{"compound": "V2Ru3Si", "space_group": "P-3m1, no. 164", "method": "DFT (r2SCAN)", "volumetric mass density [g/cm3]": 9.24, "E_hull (compound itself excluded from the hull) [meV atom⁻¹]": 15, "atomization energy per atom [eV per atom]": 6.01, "Fermi-level density of states [per eV per atom]": 0.70}
{"compound": "ScAl(BO3)2", "space_group": "R-3, no. 148", "method": "DFT (r2SCAN)", "volumetric mass density [g/cm3]": 3.53, "E_hull (compound itself excluded from the hull) [meV atom⁻¹]": 2, "atomization energy per atom [eV per atom]": 6.82}
{"compound": "La3NbS5", "space_group": "R-3", "method": "r2SCAN+rVV10", "volumetric mass density [g/cm3]": 4.79, "E_hull (compound itself excluded from the hull) [meV atom⁻¹]": 266, "atomization energy per atom [eV per atom]": 5.86, "Fermi-level density of states [per eV per atom]": 0.28}
{"compound": "CsCuPo3Se", "space_group": "P212121, no. 19", "method": "r2SCAN+rVV10", "volumetric mass density [g/cm3]": 7.25, "E_hull (compound itself excluded from the hull) [meV atom⁻¹]": 107, "atomization energy per atom [eV per atom]": 2.85}